Simulation summary

PET-OMat-S (machine-learned potential) run on YNi2B2C [I4/mmm], neutral B vacancy, 30-atom cell, from the pure elements finished: formation enthalpy = 2.49 eV
MACE-MPA-0 (machine-learned potential) run on Fe₇Ru [Im3̄m], neutral iron vacancy (next to 8 Fe), supercell size: 32 atoms, chemical potential limit: Ru-rich finished: formation enthalpy = 2.08 eV
GGA-PBEsol run on Sn3SiO8 [Cmmm], neutral O vacancy (next to 3 Sn), 24-atom cell, from the pure elements finished: formation enthalpy = 4.08 eV
PET-MAD-S 1.6 (machine-learned potential) run on Hf₄CN₂ [Cmme], neutral nitrogen vacancy (site 2 of 2), 28-atom supercell, referenced to the pure elements finished: formation enthalpy = 3.91 eV
r²SCAN run on PtPd₅GeSi₂ [P1], neutral silicon vacancy (next to 8 Pd and 1 Pt), 27-atom supercell, referenced to the pure elements finished: formation enthalpy = 2.71 eV
GGA-PBEsol run on In5GaAs6 [Amm2], neutral In vacancy (next to 6 As), 24-atom cell, from the pure elements finished: formation enthalpy = 0.84 eV
r2SCAN+D3(BJ) run on In₅AlN₆ [P3m1], neutral indium vacancy (site 1 of 5), 36-atom supercell, referenced to the pure elements finished: formation enthalpy = 6.79 eV
GGA-PBE run on Al₄P₃As [Amm2], neutral antisite aluminum on the arsenic sublattice, -1% biaxial (001) strain, 32-atom supercell, elemental reference states finished: formation enthalpy = 3.65 eV
GGA-PBEsol run on GaAl₂P₃ [C222], neutral aluminum vacancy (site 3 of 3), 24-atom supercell, referenced to the pure elements finished: formation enthalpy = 4.75 eV
LDA run on TiMoS2Se2 [P3m1], neutral Se vacancy (next to 3 Mo), 24-atom cell, from the pure elements (remark: doubtful: it includes the strain energy of another functional's geometry) finished: formation enthalpy = 3.42 eV
GGA-PBEsol run on Hf₂ZrCN₂ [Imm2], neutral hafnium vacancy (site 1 of 2), 30-atom supercell, referenced to the pure elements finished: formation enthalpy = 4.65 eV
PBE+D3 run on rock-salt NaBr [Fm3̄m], neutral sodium vacancy, supercell size: 32 atoms, chemical potential limit: Na-rich (remark: doubtful: it includes the strain energy of another functional's geometry) finished: formation enthalpy = 4.64 eV
r²SCAN run on Nb₂CN [Pmmn], neutral nitrogen vacancy, 32-atom supercell, referenced to the pure elements (remark: doubtful: it includes the strain energy of another functional's geometry) finished: formation enthalpy = 1.39 eV
PBE+D3 run on GeSi₃O₈ [C2/m], neutral silicon vacancy (site 2 of 2), 36-atom supercell, referenced to the pure elements (remark: doubtful: it includes the strain energy of another functional's geometry) finished: formation enthalpy = 14.13 eV
LDA run on YAlO₃ [R32], neutral yttrium vacancy, 40-atom supercell, referenced to the pure elements (remark: doubtful: it includes the strain energy of another functional's geometry) finished: formation enthalpy = 11.81 eV
LDA run on NbWTe₄ [P6̄m2], neutral antisite tungsten on the niobium sublattice, 24-atom supercell, referenced to the pure elements (remark: doubtful: it includes the strain energy of another functional's geometry) finished: formation enthalpy = 1.25 eV
PET-OMat-S (machine-learned potential) run on γ-CaSO₄ [P6₂22], neutral sulfur vacancy, 36-atom supercell, referenced to the pure elements finished: formation enthalpy = 8.86 eV
PBE+D3(BJ) run on W₂Mo₂S₃Se₅ [P3m1], neutral antisite tungsten on the molybdenum sublattice (next to 3 S and 3 Se), 36-atom supercell, referenced to the pure elements finished: formation enthalpy = 0.26 eV
SevenNet-l3i5 (machine-learned potential) run on Cd₄Te₃Se [R3m], neutral cadmium vacancy (site 1 of 2), -3% biaxial (111) strain, 32-atom supercell, elemental reference states finished: formation enthalpy = 0.89 eV
GGA-PBE run on Ge₃Si₃N₈ [Imm2], neutral nitrogen vacancy (site 2 of 4), 28-atom supercell, referenced to the pure elements finished: formation enthalpy = 2.51 eV
PBE+D3(BJ) run on WNbSe₂Te₂ [P3m1], neutral niobium vacancy, 24-atom supercell, referenced to the pure elements finished: formation enthalpy = 2.99 eV
PET-OMat-S (machine-learned potential) run on InAl3N4 [P3m1], neutral In vacancy (site 2 of 2), 48-atom cell, from the pure elements finished: formation enthalpy = 4.74 eV
PET-OMat-S (machine-learned potential) run on W₃MoS₄Te₄ [P3m1], neutral tellurium vacancy (site 3 of 4), 36-atom supercell, referenced to the pure elements (remark: doubtful: it includes the strain energy of another functional's geometry) finished: formation enthalpy = 1.92 eV
r2SCAN+D3(BJ) run on Se [P3₁21], neutral lattice vacancy, 27-atom supercell, referenced to the pure elements (remark: doubtful: it relaxed to a cell whose proportions differ from the given one's by over 8%) finished: formation enthalpy = 1.42 eV
AM05 run on BaSrTi2O6 [I4mm], neutral O interstitial, 30-atom cell, from the pure elements (remark: doubtful: it includes the strain energy of another functional's geometry) finished: formation enthalpy = 1.57 eV
SevenNet-0 (machine-learned potential) run on rhombohedral graphite (C) [R3̄m], neutral lattice vacancy, 32-atom supercell, referenced to the pure elements (remark: doubtful: it includes the strain energy of another functional's geometry) finished: formation enthalpy = 7.28 eV; vs experiment: C (graphite, P63/mmc): vacancy formation energy = 7 eV (experimental estimate)
PET-OMat-S (machine-learned potential) run on MgInAlO4 [R3m], neutral Mg-on-Al antisite, 28-atom cell, from the pure elements finished: formation enthalpy = 2.72 eV
GGA-PBE run on BaSrNb₂O₆ [P4/mmm], neutral oxygen vacancy (site 3 of 3), 30-atom supercell, referenced to the pure elements finished: formation enthalpy = 6.16 eV
PBE+D3(BJ) run on Na₂HgO₂ [I4/mmm], neutral interstitial lithium atom, 25-atom supercell, referenced to the pure elements (remark: doubtful: it includes the strain energy of another functional's geometry) finished: formation enthalpy = -0.63 eV
PET-OMAD-S (machine-learned potential) run on In₃SbBi₂ [Pmm2], neutral indium vacancy (site 3 of 4), 24-atom supercell, referenced to the pure elements finished: formation enthalpy = 0.58 eV
WC run on CuAlGe2P4 [I-4], neutral Cu-on-Ge antisite (site 1 of 2), 32-atom cell, from the pure elements (remark: doubtful: it includes the strain energy of another functional's geometry) finished: formation enthalpy = 1.35 eV
LDA run on MoS2, neutral S vacancy in a sheet, under +1.5% of biaxial strain in its plane, 36-atom cell, S-rich finished: formation enthalpy = 3.29 eV